According to LC-ωPBE-D3(BJ)/SMD//B3LYP-D4, the H3O⁺-assisted cleavage of the Si-Si bond in the silicon model cluster SiF3-SiH3 by HF in water (3 additional explicit water molecules, 1 M preassociated etchant, associative pathway) (remark: this method missed its lab check) has a Gibbs energy barrier at 25 °C (largest rise from the reactants or any minimum reached first) of 157.6 kJ/mol and a log10 of the Eyring rate per bond in s⁻¹ (25 °C, 1 mol/L of preassociated etchant) of -14.8.

According to one-shot HSE06 on r2SCAN+rVV10 orbitals and geometries, an isolated SnO2(110) slab of 4 cation planes built from the α-PbO2-like Pbcn phase (Miller indices referred to a 4.7 × 5.7 × 5.2 Å cell, 2 HF adsorbed per 39 Å² surface cell on each side) (remark: not checked against measurements; sensitive to the arrangement of H) has a change in ionisation energy from the bare film (from the bulk band edge, mean of both faces) of 1.04 eV.

At the TASK on r2SCAN geometries level, monoclinic β-Ga2O3 (C2/m) with 2.5% of the Ga atoms replaced by Ta (9.5×10²⁰ cm⁻³) (periodic supercell, dopant charge state q = 0, site next to 6 O, undoped r2SCAN cell parameters, site point group m, SOC not included) (remark: not checked against measurements) shows a share of the conduction band edge on Ta of 3.5 % and a spin splitting of the conduction band edge (minority minus majority) of -0.011 eV.

At the r2SCAN+rVV10//rev-vdW-DF2 level, NH3 adsorbed on Al/Co-terminated CoAl(110) precovered with 6.6 AlCl per nm² (0.91 nm² cell) (remark: the same calculation in rev-vdW-DF2 missed its lab check on clean surfaces; the slab's lower magnetic state isn't used) shows an adsorption energy (negative if bound) of -0.99 eV and a change in adsorption energy from the clean surface (positive if weaker) of 0.14 eV.